DFT results

Q: What does PET-OMAD-S (machine-learned potential) give for hexagonal BeMg₃ (space group P6₃/mmc) (remark: doubtful: the cell and its end members may not have kept one structure)?
A: The alloy formation energy referenced to the P63/mmc phases of beryllium and magnesium is 243.9 meV atom⁻¹.